Calculated properties

When Y2NiZnC (space group P4/mmm) is calculated with r2SCAN, the CIE L* is 77, the colour parameter a* is -6, the CIELAB b* is 1 and the metric chroma C*_ab is 6.
We ran r2SCAN on Ca3Y3MgS8 (space group R-3m) and found that its CIE L* is 42, its colour parameter a* is -2, its CIELAB b* is -8 and its metric chroma C*_ab is 9.
We ran r2SCAN on YAgZn11 (space group C2/m) and found that its CIE L* is 83, its colour parameter a* is 1, its CIELAB b* is -3 and its metric chroma C*_ab is 3.
We ran r2SCAN on CaAuZn2Sn (space group I4mm) and found that its CIE L* is 79, its colour parameter a* is 1, its CIELAB b* is -1 and its metric chroma C*_ab is 2.
When BaCu3P3 (space group Pm-3n) is calculated with r2SCAN, the CIE L* is 84, the colour parameter a* is -9, the CIELAB b* is 57 and the metric chroma C*_ab is 58.
When YCuSbO (space group P4/nmm) is calculated with r2SCAN, the CIE L* is 48, the colour parameter a* is 7, the CIELAB b* is -21 and the metric chroma C*_ab is 22.
We ran r2SCAN on Ca2Rh4CuSb3 (space group P-4m2) and found that its CIE L* is 77, its colour parameter a* is 0.00, its CIELAB b* is 2 and its metric chroma C*_ab is 2.
We ran r2SCAN+rVV10 on Cs3Ag2BaBr9 (space group P-3m1) and found that its CIE L* is 29, its colour parameter a* is 28, its CIELAB b* is 9 and its metric chroma C*_ab is 30.
When VMnFe2 (space group P4/mmm) is calculated with r2SCAN, the CIE L* is 81, the colour parameter a* is -3, the CIELAB b* is 2 and the metric chroma C*_ab is 3.
When Ti5VMn4 (space group P4/mmm) is calculated with r2SCAN, the CIE L* is 73, the colour parameter a* is 2, the CIELAB b* is 1 and the metric chroma C*_ab is 2.
When Ti3AgC (space group Cmcm) is calculated with r2SCAN, the CIE L* is 75, the colour parameter a* is 1, the CIELAB b* is 6 and the metric chroma C*_ab is 6.
When MnAu2 (space group I4/mmm) is calculated with r2SCAN, the CIE L* is 73, the colour parameter a* is -5, the CIELAB b* is 3 and the metric chroma C*_ab is 6.